First-principles data

titanium nitride (P6<sub>3</sub>/mmc, hexagonal)
functional: PBEsol
ΔH<sub>f</sub>: -1.86 eV atom⁻¹
expt.: TiN (Fm-3m): formation enthalpy -336.07 kJ/mol, or -1.7416 eV/atom (298 K)

Cu<sub>2</sub>MnSn (Cmcm, orthorhombic)
functional: MACE-MPA-0 (machine-learned potential)
ΔH<sub>f</sub>: 0.05 eV atom⁻¹

GeSb<sub>2</sub>Se<sub>4</sub> (R3m, rhombohedral), freestanding sheet, 1L
functional: MACE-MPA-0 (machine-learned potential)
remark: doubtful: it includes the strain energy of another functional's geometry
ΔH<sub>f</sub>: -0.24 eV atom⁻¹

ScGaAl6N8 (P1)
functional: LDA
ΔH<sub>f</sub>: -1.79 eV atom⁻¹

chalcopyrite ZnGeP2 (I-42d)
functional: PET-OMat-S (machine-learned potential)
ΔH<sub>f</sub>: -0.23 eV atom⁻¹
expt.: formation enthalpy -96.7 kJ/mol

Mn<sub>3</sub>Ir (P6<sub>3</sub>/mmc, hexagonal)
functional: PBE+rVV10L
remark: doubtful: it includes the strain energy of another functional's geometry
ΔH<sub>f</sub>: -0.17 eV atom⁻¹

MoWSeTe<sub>3</sub> (Pmm2, orthorhombic)
functional: rev-vdW-DF2
ΔH<sub>f</sub>: -0.26 eV atom⁻¹

W4Te3S5, sheet
functional: r2SCAN
remark: doubtful: it includes the strain energy of another functional's geometry
ΔH<sub>f</sub>: -0.55 eV atom⁻¹

Li<sub>2</sub>Pd<sub>2</sub>PtSN<sub>8</sub> (C2/m, monoclinic)
functional: r2SCAN
ΔH<sub>f</sub>: 0.75 eV atom⁻¹

Fe<sub>6</sub>Co<sub>4</sub>NiPd (I4/mmm, tetragonal)
functional: LAK
remark: doubtful: it includes the strain energy of another functional's geometry
ΔH<sub>f</sub>: -0.13 eV atom⁻¹

Na<sub>6</sub>AsPS<sub>4</sub>Se<sub>4</sub> (P1, triclinic)
functional: PET-OMAD-S (machine-learned potential)
ΔH<sub>f</sub>: -0.77 eV atom⁻¹

InGaS<sub>3</sub> (Cm, monoclinic)
functional: PBE
ΔH<sub>f</sub>: -0.60 eV atom⁻¹

cubic BaTiO3 (Pm-3m)
functional: PBEsol
ΔH<sub>f</sub>: -3.26 eV atom⁻¹
expt.: BaTiO3 (P4mm): formation enthalpy -1659.8 kJ/mol (298 K)

Bi<sub>2</sub>Sb<sub>4</sub>Te<sub>5</sub>Se (P3m1, trigonal)
functional: SevenNet-l3i5 (machine-learned potential)
remark: doubtful: it includes the strain energy of another functional's geometry
ΔH<sub>f</sub>: -0.15 eV atom⁻¹

SiSn (Ama2, orthorhombic)
functional: PBEsol
ΔH<sub>f</sub>: 0.17 eV atom⁻¹

Ca<sub>2</sub>TiSnO<sub>6</sub> (P4/mmm, tetragonal)
functional: r2SCAN
ΔH<sub>f</sub>: -2.88 eV atom⁻¹